DFT results

amorphous MoO<sub>3</sub> slab with a surface OH density of 4.1 per nm², modeling the native oxide on molybdenum, reaction O-H* + HfCl4 → O-HfCl3* + HCl at a full inhibitor layer of aniline (bound by aniline + OH* → C6H6N* + H2O; 2.7 per nm²), 1.46 nm² cell, gas at 10 Pa; transition-state theory on rev-vdW-DF2//r2SCAN+rVV10 (remark: not checked against measurements; from a constrained structure, not a true saddle; one patch of a glass that a learned potential made; with estimated vibrations); Arrhenius activation energy of the reaction from the adsorbed state (250 °C): 0.45 eV; log10 of the rate constant of the reaction from the adsorbed state in s⁻¹ (250 °C): 8.8; log10 of the reaction probability per collision (250 °C): 0.0
gas-phase abstraction from MoF<sub>5</sub> by atomic hydrogen to form MoF<sub>4</sub> and HF; CCSD(T)//ωB97X-D3(BJ) (remark: the same calculation in ωB97M-V missed its lab check on activation energies; its basis overbinds saddles with such heavy atoms, so the barrier is probably too low); activation enthalpy at 298 K (from separated reactants, triplet path): 38.3 kJ/mol
Si dangling bond with two Si back bonds and one O back bond near the Si(001)/Al<sub>2</sub>O<sub>3</sub> interface after F addition, 0.6 Å into the Si from interface 1, the upper (001) face of Si against Al2O3; r²SCAN (remark: one site in one model; the site was built around H, so may be tight; a lower structure may be missing; not checked against measurements); binding energy (positive if bound) relative to interstitial F 8.0 Å into the Si (Fermi level at the VBM of Si): 2.45 eV; binding energy (positive if bound) relative to interstitial F 8.0 Å into the Si (Fermi level at mid-gap of Si): 3.16 eV; binding energy (positive if bound) relative to interstitial F 8.0 Å into the Si (Fermi level at the CBM of Si): 3.07 eV
a-InGaZnO (In:Ga:Zn = 1:3:6), Zn atom (bonded to 4 O at 1.85 to 2.13 Å), defect-free, quenched sample 3; HSE06 on r2SCAN geometries (remark: such values missed their lab check; a learned potential made the glass; the sign means little, as η is near 1); quadrupole coupling C_Q of ⁶⁷Zn: -31.3 MHz
one Ru atom replacing one Si atom 3.1 Å under the Si-terminated (011) face of PtSi, axes b < a < c; BEEF-vdW on rescaled rev-vdW-DF2 geometries (remark: the same calculation in rev-vdW-DF2 missed its lab check on pure metals); substitution energy (Ru taken from solid Ru, Si returned to solid Si): 2.10 eV; segregation energy (from the like site 5.1 Å deep, negative if this site is favored): -0.21 eV
pristine Mo(110), surface Mo atom (bonded to 10 Mo, and to Mo and Cl of the adsorbate; 0.1 Å above the adsorbate-free surface's top heavy atom; one of 2 alike) beside reacted MoOCl4 (split into ClMoO (on Mo) and 3 × Cl (on Mo)), coverage 0.89 per nm²; r2SCAN+rVV10 (remark: other products may be lower); shortest bond length Mo-Mo: 2.72 Å; longest bond length Mo-Mo: 3.21 Å; bond length Mo-Mo (to the adsorbate): 2.51 Å; bond length Mo-Cl (to the adsorbate): 2.66 Å
non-crystalline Ga<sub>2</sub>O<sub>3</sub>, O atom (bonded to 3 Ga at 1.84 to 1.92 Å) (the highest in coupling of 3 such), defect-free, quenched sample 4; HSE06 on r2SCAN geometries (remark: such values missed their lab check; a learned potential made the glass); quadrupole coupling C_Q of ¹⁷O: 6.34 MHz
wurtzite AlN with Mg on 8.33% of the cation sites and Hf on 8.33% of the cation sites, (0001) film at -3% biaxial strain, one quasi-random Al40Mg4Hf4N48 cell; r2SCAN+rVV10; mean Born effective charge of Al (perpendicular to c): 2.55 e; mean Born effective charge of Al (along c): 2.69 e; mean Born effective charge of Mg (perpendicular to c): 1.83 e; mean Born effective charge of Mg (along c): 2.02 e; mean Born effective charge of Hf (perpendicular to c): 3.58 e; mean Born effective charge of Hf (along c): 3.88 e
β-Si3N4 (P63/m), Hf on Si's site, net spin 1 μB at charge -1 and 0 μB at charge -2; HSE (remark: such values missed their lab check); relaxation energy (charge -1, from the geometry of charge -2): 1.62 eV; Huang Rhys factor (charge -1, from the geometry of charge -2): 33; effective phonon energy (charge -1, along the -1/-2 configuration coordinate): 46 meV; relaxation energy (charge -2, from the geometry of charge -1): 1.21 eV; Huang Rhys factor (charge -2, from the geometry of charge -1): 21; effective phonon energy (charge -2, along the -1/-2 configuration coordinate): 50 meV
fluorinated wurtzite ZnO(10-10), with 11.9 F per nm², reaction Zn* + 2 F* + CH3CN(g) → Zn vacancy + ZnF2(CH3CN)(g) at a top Zn atom (originally bonded to 4 F and 1 O), 1.34 nm² cell; HSE06-D3(BJ)//r2SCAN+rVV10 (remark: not checked against measurements; the surface is metastable, as it has a lower form); overall reaction energy per atom removed: 1.95 eV
otherwise H-terminated Si(001)-(2×1), reaction SiH2Cl2(g) → SiH2Cl* + Cl* (dissociative adsorption; SiH2Cl goes to the As atom and Cl to the Si atom) at the two atoms of one dimer (bare Si and bare As), 2.36 nm² cell; transition-state theory on HSE06-D3(BJ)//r2SCAN+rVV10 (remark: r2SCAN+rVV10 missed its lab check on barriers; a barrierless path may exist; a lower path may exist); log10 of the rate constant of crossing the barrier in s⁻¹ (from the adsorbed state, 800 °C): 9.1; log10 of the rate constant of crossing the barrier in s⁻¹ (from the adsorbed state, 1000 °C): 9.6
graphite(0001), one impact of a neutral 48 eV Ar atom, incident along the normal, aimed at a point 0.1 Å from the highest C atom, on a line that passes 0.10 Å from C at the top and 1.36 Å from C at the top, slab at 0 K, at the moment of the greatest force on the projectile; r2SCAN+rVV10 on r2SCAN geometries (remark: not checked against measurements; one trajectory, not a mean); potential energy (relative to the slab at rest and the projectile far away): 21.79 eV